Simulation summary

HSE run on cubic GaAs, substitutional Rh impurity at the Ga site, most stable geometry for each charge state (remark: the spin is unsure) finished: change in formation energy at a hydrostatic volume change of -1.5% (charge 0) = -20 meV, change in formation energy at a hydrostatic volume change of +1.5% (charge 0) = 20 meV, change in formation energy at -2% biaxial strain in the (001) plane in the most favourable orientation (charge 0) = -112 meV, change in formation energy at +2% biaxial strain in the (001) plane in the most favourable orientation (charge 0) = -101 meV, change in formation energy at -1% strain under uniaxial stress along [110] in the most favourable orientation (charge 0) = -47 meV, change in formation energy at +1% strain under uniaxial stress along [110] in the most favourable orientation (charge 0) = -25 meV
HSE run on sinoite (Si2N2O), defect pair of a vacant N site and a substitutional C impurity at the N site, most stable geometry for each charge state (remark: the supercell may bias an open shell's anisotropy; not checked against measurements) finished: change in formation energy at a hydrostatic volume change of -1.5% (charge -1, Fermi level at the valence band top) = 40 meV, change in formation energy at a hydrostatic volume change of +1.5% (charge -1, Fermi level at the valence band top) = -38 meV, change in formation energy at -2% biaxial strain in the (001) plane (charge -1, Fermi level at the valence band top) = -212 meV, change in formation energy at +2% biaxial strain in the (001) plane (charge -1, Fermi level at the valence band top) = 124 meV, change in formation energy at -1% strain under uniaxial stress along [100] (charge -1, Fermi level at the valence band top) = -2 meV, change in formation energy at +1% strain under uniaxial stress along [100] (charge -1, Fermi level at the valence band top) = -12 meV